Calculated properties

According to PBE+D3(BJ), a two-dimensional structure of ZrSnSe$_{2}$S$_{2}$ in P2/m (N = 2 layers) has a density of states within about 0.2 eV of the Fermi level of 0.172 states/eV per atom.
At the PW91 level, Mn ferrite in Fd$\bar{3}$m shows a magnetic moment of 1.00 μB per atom. As measured, it has a saturation moment per atom of 0.643 μB (spinel, powder, 4.2 K, at 10 kOe, quenched from 1300 C, slight excess oxygen).
According to r2SCAN, a neutral Ga vacancy (site 3 of 4) in a sheet of In2Ga4SeS5 (36-atom cell, from the pure elements) has a formation energy of 3.09 eV.
According to PBE, TiMoC in P3m1 has a formation energy of -0.50 eV per atom.
According to revPBE+D3, the (100) surface of GaIn2PAs2 in I-4m2 (6.3 Å film) has an electron affinity of 4.38 eV.
According to MS2, ordered Hf$_{1.5}$Zr$_{0.5}$CN in Pmm2 has a density of states within about 0.4 eV of the Fermi level of 0.194 states/eV per atom.
At the r2SCAN+D3(BJ) level, a two-dimensional structure of MoTeSe in C2/m (N = 2 layers) (remark: doubtful) shows an electron effective mass of 0.62 electron masses.
At the AM05 level, MgZnO2 in C2/m (remark: doubtful: it includes the strain energy of another functional's geometry) shows a formation energy of -2.09 eV per atom.
At the r2SCAN level, a (10$\bar{1}$0)-oriented surface of Zr$_{2}$AlN MAX phase (8.5 Å thick film) (remark: doubtful: it includes the strain energy of another functional's geometry) shows a surface energy of 2.25 J/m².
At the PBE level, a (110)-oriented surface of HfNbCN in P4/mmm (4.5 Å thick film) shows a mean distance to the nearest neighbour of 2.157 Å, a distance between the film's outermost nuclei of 2.461 Å and a shortest distance between two atoms of 2.117 Å.
According to PBEsol, a (110)-oriented surface of B1 strontium telluride (9.4 Å thick film) has an ionization energy of 4.26 eV.
At the PBE level, the (100) surface of Sr2HfZrO6 in I4/m (5.8 Å film) shows an electron affinity of 1.72 eV.
At the PBE+D3(BJ) level, BiTaSe$_{4}$ in P2/m shows a mean spacing of the layers of 5.829 Å.
According to PBEsol, a (11$\bar{2}$0)-oriented surface of zinc tin nitride in R3m (5.1 Å thick film) has a calculated band gap of 0.21 eV.
According to PBEsol, P substituting for Si in Si4GeC3 in P-43m (25% P) has a density of states within about 0.4 eV of the Fermi level of 0.147 states/eV per atom.
At the r2SCAN level, substitutional Sb on the Si site (next to 3 Ge and 1 Si) in ordered Ge$_{0.25}$Si$_{0.75}$ in R3m (biaxial ε$_{∥}$ = +4.5% in (0001) ({111} in cubic indices), 1/21 substitution) shows a calculated widest gap near the Fermi level of 0.244 eV and a calculated gap between filled and empty levels of 0.000 eV.
According to PBEsol, vanadium dioxide in Pnma (remark: doubtful: the moment doesn't fit the electron count, so bands are partly filled on this k-mesh) has a largest spin moment on one atom of 1.017 μB.
At the r2SCAN+D3(BJ) level, a neutral Se-on-S antisite defect in ordered MoS$_{0.25}$SeTe$_{0.75}$ in P3m1 (48-atom supercell) shows a mean outward shift of the defect site's first shell of neighbours of 0.039 Å and a largest shift of a host atom of 0.040 Å.
According to PET-OMat-S (machine-learned potential), the (010) surface of Ti3MoCN in Imm2 (8.4 Å film) has a surface energy of 1.80 J/m².
According to PBE, a sheet of WSeTe (remark: doubtful) has an electron affinity of 3.93 eV.
According to PBEsol, a neutral Nb vacancy (site 1 of 3) in NbVN2 in P-6 (36-atom cell) has a mean outward shift of the defect site's first shell of neighbours of 0.103 Å and a largest shift of a host atom of 0.171 Å.
At the PET-OMAD-S (machine-learned potential) level, AlBN$_{2}$ in P$\bar{4}$m2 shows a highest zone-centre vibration of the computed cell of 922.1 cm⁻¹.
According to PBEsol, a (110)-oriented surface of FePt$_{2}$Ni in Pmmm (4.3 Å thick film) has a surface energy of 2.02 J/m².
At the PBE level, a (100)-oriented surface of BaCuNiAs$_{2}$ in I$\bar{4}$m2 (8.4 Å thick film) shows a density of states within about 0.2 eV of the Fermi level of 0.728 states/eV per atom.